DFT results

rearranged bare (010)-oriented beta-Ga2O3 surface that has adsorbed 2.9 × 10¹⁴ HBr molecules/cm², cell area 1.37 nm² by HSE06//r²SCAN+rVV10 -> ΔE_vac vs. the unmodified surface (referenced to the potential deep in the slab) -0.07 eV
SiCl2 adsorbed on Ru(0001) by detailed balance with unit sticking on optB88-vdW//rev-vdW-DF2 (remark: the same calculation in rev-vdW-DF2 missed its lab check on binding energies) -> log₁₀ of the desorption rate coefficient in s⁻¹ at 200 °C -17.0, log₁₀ of the desorption rate coefficient in s⁻¹ at 300 °C -11.1, log₁₀ of the desorption rate coefficient in s⁻¹ at 400 °C -7.0
gas-phase dissociative ionization e⁻ + SiCpF2 → SiF2 + Cp⁺ + 2 e⁻ by CCSD(T)//ωB97X-D3(BJ) (remark: not checked against measurements) -> thermochemical threshold E_th(0 K) 9.41 eV
NH3 on clean IrO2(110), molecular adsorbate, areal density 0.83 nm⁻² by rev-vdW-DF2 (remark: the same calculation in r2SCAN+rVV10 missed its lab check; the thin slab distorts) -> E_ad (negative values indicate attraction to the surface) -2.46 eV
the gas-phase dissociation ZnMeBr⁻ → ZnBr + CH3⁻ by ωB97M-V//ωB97X-D3(BJ) (remark: not checked against measurements) -> D(0 K) 3.36 eV
CH3N_ad → CH3_ad + N_ad on PtSi (011) (Si-terminated, axes b < a < c) by harmonic transition-state theory on RPBE//rev-vdW-DF2 (remark: the surface itself rearranges) -> log10 of the forward rate constant in s⁻¹ at 200 °C -11.6, log10 of the forward rate constant in s⁻¹ at 300 °C -7.3, log10 of the forward rate constant in s⁻¹ at 400 °C -4.3, log10 of the backward rate constant in site⁻¹ s⁻¹ at 300 °C and unit coverages -8.6
wurtzite CdSe (space group P63mc), Mo on Cd's site by DD-RSH-CAM (remark: spin-orbit coupling matters here, and is left out; less sure for a partly filled d or f shell) -> trap level E_t − E_v (+2/+1) 0.98 eV, trap depth E_c − E_t (+2/+1) 1.13 eV, trap level E_t − E_v (+1/0) 1.63 eV, trap depth E_c − E_t (+1/0) 0.47 eV
clean (111) facet of Cu2O, ordered monolayer of the phosphonic acid C6H2F5O3P (R-PO(OH)2 → RPO3H* + H*, R = pentafluorophenyl, H* on a surface anion), 2.15 × 10¹⁴ molecules/cm², 2 per cell by r²SCAN+rVV10 on rev-vdW-DF2 geometries (remark: not checked against measurements; a non-stoichiometric surface may be more stable; a proton has passed between the heads, so the equation gives their average form; includes a rearrangement of the surface) -> energy change per molecule on reaction of the gas with the uncoated surface (negative if energy is released) -2.88 eV
In-Ga-Zn oxide (amorphous, 3:1:1 metal atomic ratio), Ga atom (bonded to 4 O; to 5 O without the defect; 3.88 Å from the defect) at interstitial H (charge +1; as a hydroxyl; nearest metals In at 2.6 Å, Zn at 2.7 Å, In at 2.7 Å, Ga at 2.7 Å and In at 2.8 Å) by r2SCAN (remark: not checked against measurements; a learned potential made the glass; without the cell's charged background, about 0.2 eV higher per unit of positive charge; with the core hole its sign may differ) -> initial-state ΔBE(Ga 1s) vs. the Ga mean in the defect-free film 0.26 eV, Ga 1s binding energy shift without final-state effects, relative to the same atom in the absence of the defect 0.23 eV
vacancy-compensated antipolar Pbca-Hf0.5Zr0.5O2 (6.25 cation% Gd, 3.12 cation% Ge, 1.56% of O sites vacant), 0 GPa, Zr15Hf14Gd2GeO63 quasirandom supercell, single configuration by r2SCAN (remark: not checked against measurements; 4f levels left out) -> calculated VBM–CBM gap (counting any defect levels) 4.22 eV
amorphous Si3N4 with 4.3 NH2 and 4.3 NH per nm², inhibitor layer of 1-octanethiol (bound by OctSH + NH2* → C8H17S* + NH3), 1.16 nm² cell by r²SCAN+rVV10 (remark: this method missed its lab check on layers' densities and losses; one patch of a glass that a learned potential made; the slab has a lower form; this layer may not form) -> differential adsorption reaction energy per molecule, 0 → 0.9 molecules/nm² (negative = exothermic) -0.71 eV, differential adsorption reaction energy per molecule, 0.9 → 1.7 molecules/nm² (negative = exothermic) -0.62 eV, differential adsorption reaction energy per molecule, 1.7 → 2.6 molecules/nm² (negative = exothermic) -0.36 eV, differential adsorption reaction energy per molecule, 2.6 → 3.4 molecules/nm² (negative = exothermic) -0.26 eV, differential adsorption reaction energy per molecule, 3.4 → 4.3 molecules/nm² (negative = exothermic) 0.14 eV
tBuCOOH adsorbed on TiN(111), with a full layer of O in the places of the next N, molecular adsorbate, areal density 1.08 nm⁻² by vdW-DF2 (remark: an idealized termination; at best metastable, as a reacted form is lower in r2SCAN+rVV10; a bond of the surface opens) -> shortest O(adsorbate)-Ti(surface) bond length 2.04 Å
SiO2 on strained Si0.75Ge0.25(001), lattice-matched in-plane to Si, Si dangling bond (backed by two Si and one Ge, a centre of the Pb family) near the interface, 0.9 Å into the Si0.75Ge0.25 from interface 1, total charge 0, reaction: Si-H + H′2 → Si-H′ + HH′ by HISS + transition-state theory with a kT/h prefactor (remark: one path at one site in one model; the same calculation in HSE06 missed its lab check) -> log10(k_f/s⁻¹) with zero-point energy correction at 125 °C -20.9, log10(k_f/s⁻¹) with zero-point energy correction at 400 °C -6.9, log10 of the reverse-reaction rate per second with zero-point vibrational energy correction, 125 °C -19.5, log10 of the reverse-reaction rate per second with zero-point vibrational energy correction, 400 °C -6.1
the gas-phase reaction CoCp(CO)2 + Si(OH)(NH2)3 → Co(OSi(NH2)3)(CO)2 + CpH, second reactant: a molecular model of a silanol on nitride; surface modeled: silicon nitride by PBE0-D3(BJ)//ωB97X-D3(BJ) (remark: not checked against measurements; the new group bends back onto the metal, which a surface may not allow; a ground state's spin is unsure) -> 298 K reaction enthalpy 76.8 kJ/mol
the gas-phase dissociative electron attachment e⁻ + TiCl3 → TiCl2 + Cl⁻ by ωB97M-V//ωB97X-D3(BJ) (remark: not checked against measurements) -> thermochemical threshold E_th(0 K) 0.80 eV
BuPO3H2 adsorbed on bare monoclinic WO3(001), molecular adsorbate, areal density 0.92 nm⁻² by ωB97M-V//r²SCAN+rVV10 (remark: not checked against measurements) -> E_ad (negative values indicate attraction to the surface) -2.46 eV
transition state for H penetration into the Cu(111) surface, the most weakly bound atom of an adsorbed layer of 9.9 H atoms/nm² (5 per cell), with the others left on the surface, between its most stable site up to 2.15 Å deep and that 2.15 to 4.3 Å deep by rev-vdW-DF2 -> Δz of H from the topmost clean-surface atoms (positive outward) -2.15 Å, H–Cu NN distance 1.60 Å, r(H···H) to the closest other H in the layer 3.45 Å, H Bader charge -0.23 e
tBuOH adsorbed on amorphous HfO2 with 6.7 OH per nm², molecular adsorbate, areal density 0.84 nm⁻² by ωB97M-V//r²SCAN+rVV10 (remark: not checked against measurements; one small patch, and a learned potential made the glass) -> E_ad (negative values indicate attraction to the surface) -1.31 eV
polar o-Hf0.5Zr0.5O2 co-doped on the cation sublattice with Lu (3.12%) and Ta (3.12%), no applied stress, one quasirandom Hf15Zr15LuTaO64 supercell, single-domain homogeneous reversal, Pbcm-mediated, O crossing from one side of the cation planes to the other by r2SCAN (remark: not checked against measurements) -> ferroelectric switching barrier 162.1 meV per formula unit, total energy change on polarization reversal with the dopant configuration frozen 0.6 meV per formula unit, switched charge density along c divided by two (P_s) 68.7 μC/cm2
gaseous TaI5⁺, doublet, rearranged, cation of: tantalum pentaiodide by ωB97X-D3(BJ) -> ZPE 0.097 eV, highest harmonic frequency 267 cm^-1
the aqueous cleavage of the Ga-As bond of Ga(OH)2(H2O)-AsH2 (a cluster model of GaAs) by water (helped by NH3), 3 further explicit waters, etchant at 1 mol/L, hydrolysis by ωB97M-V/C-PCM//B3LYP-D4 (remark: this method missed its lab check; includes the metal's uptake of water; the metal may hold too few waters) -> complexation free energy at 25 °C (reactant complex minus separated reactants) -32.1 kJ/mol, relative Gibbs free energy of transition state 1 (H transfer, 25 °C, separated reactants = 0) 77.5 kJ/mol, relative free energy of the product complex (PC) at 25 °C, with the sum of the isolated reactants set to zero -16.8 kJ/mol
hydroxylated wz-ZnO(0001) with a bridging OH density of 5.6 nm⁻², after 5.5 nm⁻² of the OH were replaced by Br, removal of one surface atom as ZnBr2(g), cell area 1.08 nm² by r²SCAN+rVV10 (remark: not checked against measurements; an upper bound; the polar slab has an unscreened field) -> removal energy of the most easily removed site found, with surface species providing any ligands 3.88 eV
the gas-phase ion-pair formation e⁻ + AlMe2Et → AlMe2⁺ + C2H5⁻ + e⁻ by r²SCAN-D4//ωB97X-D3(BJ) (remark: not checked against measurements) -> thermochemical threshold E_th(0 K) 9.67 eV
gaseous NiH(acac), name: (acetylacetonato)hydridonickel by ωB97M-V//ωB97X-D3(BJ) (remark: spin-contaminated) -> energy change of the cation on relaxation from the neutral geometry -0.47 eV